Calculated properties

With r²SCAN, we obtain for an O atom (bonded to 3 In and 1 Ga; 3.61 Å from the defect) at interstitial H (charge -1; as a hydroxyl; nearest metals Zn at 2.5 Å, Zn at 2.6 Å, Ga at 2.7 Å, Zn at 2.8 Å and Ga at 3.2 Å) in amorphous InGaZnO4 (cooled at 3 K/ps) (remark: such values missed their lab check; a learned potential made the glass; metals trap two of the electrons, and in HSE06 such forms are almost never as stable as charge +1; includes a lasting rearrangement of the glass) a ¹⁷O quadrupolar coupling constant C_Q of -2.15 MHz and an EFG asymmetry parameter η of 0.70.